DFT results

| crystal | space group | theory | electrons per atom (filled shells, N 2p) | band centre from the valence band top (filled shells, N 2p) [eV] | electrons per atom (filled shells, S 3p) | band centre from the valence band top (filled shells, S 3p) [eV] |
|---|---|---|---|---|---|---|
| C2H7NO2S | P21/c, #14 | r2SCAN+rVV10 | 4.1 | -4.21 | 1.5 | -6.33 |